DFT results

Task: estimate the rigid-ion Morse (force field) result for SnGeSi$_{2}$O$_{8}$ (P3) (at 4 GPa).
Answer: atomic volume 18.0 Å3/atom

Q: What does LDA give for a two-dimensional (2D) nanosheet of BiSbS$_{3}$?
A: The lowest q = 0 optical phonon frequency ν$_{opt}$ (minus sign if imaginary) is 52.66 cm^-1.